First-principles data

formula; space group; theory; film k at 633 nm; 633 nm refractive index (RI) of the film
InAlN2; Pmc21; r2SCAN with the gap of HSE06, with independent particles; 0.00; 2.35
Pb2YSbO6; C2/c; r2SCAN with the gap of HSE06, with independent particles; 0.00; 2.28